Simulation summary

When inward diffusion of F at the Si-terminated PtSi(011) surface (axes b < a < c, 1.3 F atoms/nm², from its most stable site on the surface to that up to 2.37 Å deep) is calculated with r2SCAN+rVV10 + harmonic transition-state theory on rescaled rev-vdW-DF2 geometries and vibrations (remark: not checked against measurements; the saddle leads to a state with a displaced host atom), the log10 of the rate constant in s⁻¹ (200 °C) is -37.3, the log10 of the rate constant in s⁻¹ (300 °C) is -28.6 and the log10 of the rate constant in s⁻¹ (400 °C) is -22.5. We ran RPBE on rescaled r2SCAN geometries on I bound to the Al vacancy in rhodium aluminide (Pm3̄m) (I with 8 Rh and 6 Al neighbors) (remark: not checked against measurements; the small cell strains the interstitial, raising its energy) and found that its binding energy of interstitial I to the vacancy (positive if they attract, without zero-point energy) is 6.77 eV and its binding energy of interstitial I to the vacancy (positive if they attract, with zero-point energy from r2SCAN) is 6.78 eV. When the gas-phase ligand-exchange reaction WH₃F₃ + SiH₄ → WH₄F₂ + SiH₃F is calculated with ωB97X-D3(BJ), the W-H distance (new bond in the first product) is 1.68 Å, the W-H Mayer bond order (new bond in the first product) is 0.91, the Hirshfeld charge on the W in the first product is 0.62 e, the Si-F distance (new bond in the second product) is 1.61 Å, the Si-F Mayer bond order (new bond in the second product) is 1.06 and the Hirshfeld charge on the Si in the second product is 0.43 e. We ran harmonic transition-state theory on RPBE//rev-vdW-DF2 on Al(C₂H₅)₃* → Al(C₂H₅)₂* + C₂H₅* on Al-terminated Al₃Ti(110) with 17.1 preadsorbed Al atoms/nm² (1.4 nm² of surface per periodic cell) (remark: the surface itself rearranges; may be too fast, as any rise to the separated fragments isn't counted; the reactant is unbound in this method, so this means little) and found that its log10 of the forward rate constant in s⁻¹ (200 °C) is 11.3, its log10 of the forward rate constant in s⁻¹ (300 °C) is 11.5 and its log10 of the forward rate constant in s⁻¹ (400 °C) is 11.7.